Simulation summary

DFT-r2SCAN run on orthorhombic Ba4AlSbO8 in No. 65 finished: Sb rms displacement from equilibrium along a, ⟨u_a²⟩^(1/2), at 298 K = 0.057 Å, RMS atomic displacement (Sb, b axis, 298 K) = 0.059 Å, u_rms of Sb along c at 298 K = 0.057 Å, O rms displacement from equilibrium along a, ⟨u_a²⟩^(1/2), at 298 K = 0.086 Å, RMS atomic displacement (O, b axis, 298 K) = 0.083 Å, u_rms of O along c at 298 K = 0.086 Å
DFT-r2SCAN run on monoclinic barium bismuth oxyborate (BaBiBO4) in No. 11, calculated at 300 K finished: a-axis κph within one 100 nm crystallite = 0.99 W m⁻¹ K⁻¹, lattice contribution to the thermal conductivity along b within one grain of size 100 nm = 3.0 W m⁻¹ K⁻¹, lattice thermal conductivity along the c axis within a single 100 nm grain = 1.7 W m⁻¹ K⁻¹
DFT-r2SCAN run on tetragonal Ag2SiP2 in No. 122 (remark: signs depend on the cell's orientation) finished: piezoelectric stress coefficient e14 = -0.07 C/m2, piezoelectric stress coefficient e36 = -0.27 C/m2
DFT-r2SCAN run on chalcopyrite cadmium silicon arsenide finished: n (E ⊥ c) = 3.385, n (E ∥ c) = 3.370
r2SCAN+U and HSE06 run on tetragonal CaYMo2O8 in No. 82 (remark: signs depend on the cell's orientation) finished: piezoelectric strain constant d14 = -7.8 pC/N, piezoelectric strain constant d15 = 0.7 pC/N, piezoelectric strain constant d31 = -14.6 pC/N, piezoelectric strain constant d36 = 41.0 pC/N
DFT-r2SCAN run on hexagonal Bi2Ge3O9 in No. 176 finished: average linear thermal expansion coefficient at 300 K = 4.5 ppm/°C, average linear CTE (300–1000 K) = 5.5 ppm/°C, mean linear CTE at 300 K (full QHA) = 4.6 ppm/°C, Gruneisen constant at 300 K = 0.31, thermal pressure coefficient at 300 K = 0.65 MPa/K, zero-point volume expansion = 0.48 % of volume
DFT-r2SCAN run on monoclinic BaBe(PO4)F in No. 9 (remark: signs depend on the cell's orientation) finished: purely electronic Pockels coefficient r33 = -0.57 pm/V, purely electronic Pockels coefficient r53 = 0.46 pm/V, purely electronic Pockels coefficient r23 = 0.34 pm/V, purely electronic Pockels coefficient r62 = -0.65 pm/V, purely electronic Pockels coefficient r21 = -0.65 pm/V, purely electronic Pockels coefficient r31 = 0.46 pm/V
r2SCAN and r2SCAN+rVV10 run on Zn5Te4Se in P3m1 finished: electronic dielectric constant = 7.45, ε_ionic = 2.58, refractive index n = 2.73, birefringence = 0.037, below-bandgap Fresnel reflectance = 0.215, electronic polarizability αe = 43.9 Å³ per formula unit